DFT results

ordered In$_{0.5}$Al$_{0.5}$N [P3m1]
functional: PET-OMAD-S (machine-learned potential)
average volume per atom: 13 Å³/atom

ordered InP$_{0.5}$Sb$_{0.5}$ [C2/m]
functional: HISS+SOC
average volume per atom: 24 Å³/atom

TlHfS2Cl [P21/m]
functional: HSE06
average volume per atom: 27 Å³/atom

Pd$_4$S [P$\bar{4}$2$_1$c]
functional: HSE06
average volume per atom: 15 Å³/atom

TaNbV$_2$O$_{10}$ [Amm2]
functional: r2SCAN
average volume per atom: 15 Å³/atom

TiCo3B [Pm-3m]
functional: rSCAN
average volume per atom: 11 Å³/atom

TiIrZnAl [F$\bar{4}$3m]
functional: PET-MAD-S 1.6 (machine-learned potential)
average volume per atom: 14 Å³/atom

Ba2ZrTiSe6 [Fm-3m]
functional: LDA
average volume per atom: 26 Å³/atom

PtAl$_4$Sn [P4/mmm]
functional: PET-OMat-S (machine-learned potential)
average volume per atom: 20 Å³/atom

Tl$_3$ClBr$_2$ [Immm]
functional: LDA
average volume per atom: 32 Å³/atom

Pt$_4$Pd$_6$LiZn [I4/mmm]
functional: r2SCAN+rVV10
average volume per atom: 14 Å³/atom

MgGeF$_4$ [Amm2]
functional: PET-MAD-S 1.6 (machine-learned potential)
average volume per atom: 12 Å³/atom